First-principles data

| Formula | Case | Theory | Remark | Carbon 1s ionisation energy referred to the adsorbate-free surface's vacuum level after calibration against a single measured line [eV] |
|---|---|---|---|---|
| amorphous SiO2 surface with OH at an areal density of 4.1 nm⁻² | C atom (in a molecule with no bond to the surface; bonded to 3 H and C) of intact adsorbed BuPO3H2, adsorbed at an areal density of 0.69/nm² | r²SCAN ΔSCF on r²SCAN+rVV10 geometries | its lab check passed, but had no case like this; one small patch, and a learned potential made the glass; the surface is metastable, as it has a lower form | 289.78 |